Simulation summary

[DFT-r2SCAN] YAl4Sn (F-43m): CIELAB lightness L* = 88, CIE a* = -1, b* (CIELAB color) = 1, C* (CIELAB color) = 1
[DFT-r2SCAN] orthorhombic intermetallic CuAgZn6 (#25): CIELAB lightness L* = 83, CIE a* = -2, b* (CIELAB color) = -7, C* (CIELAB color) = 7
[r2SCAN+U] Cu6FeO8 (Fm-3m): CIELAB lightness L* = 57, CIE a* = -4, b* (CIELAB color) = 3, C* (CIELAB color) = 5
[DFT-r2SCAN] orthorhombic calcium gallium silicide Ca4Ga3Si (#25): CIELAB lightness L* = 75, CIE a* = -2, b* (CIELAB color) = 10, C* (CIELAB color) = 11
[DFT-r2SCAN] tetragonal intermetallic SrMg8Rh4 (#139): CIELAB lightness L* = 79, CIE a* = -1, b* (CIELAB color) = 7, C* (CIELAB color) = 7
[DFT-r2SCAN] tetragonal lanthanum copper aluminum germanide LaCuAlGe2 (#119): CIELAB lightness L* = 79, CIE a* = 0.00, b* (CIELAB color) = 4, C* (CIELAB color) = 4
[DFT-r2SCAN] orthorhombic scandium nickel arsenide ScNiAs (#62): CIELAB lightness L* = 75, CIE a* = 1, b* (CIELAB color) = 2, C* (CIELAB color) = 3
[DFT-r2SCAN] orthorhombic intermetallic Sr2RhCu2 (#71): CIELAB lightness L* = 78, CIE a* = -1, b* (CIELAB color) = 4, C* (CIELAB color) = 4
[DFT-r2SCAN] orthorhombic intermetallic TbPdGa2 (#63): CIELAB lightness L* = 77, CIE a* = -1, b* (CIELAB color) = 4, C* (CIELAB color) = 4
[DFT-r2SCAN] monoclinic intermetallic ZrNb4Mo (#12): CIELAB lightness L* = 80, CIE a* = 2, b* (CIELAB color) = 1, C* (CIELAB color) = 2
[DFT-r2SCAN] Sc3Pd4Al4 (Immm): CIELAB lightness L* = 81, CIE a* = 0.00, b* (CIELAB color) = 8, C* (CIELAB color) = 8
[DFT-r2SCAN] MgZrP2 (R-3m): CIELAB lightness L* = 70, CIE a* = 8, b* (CIELAB color) = 17, C* (CIELAB color) = 19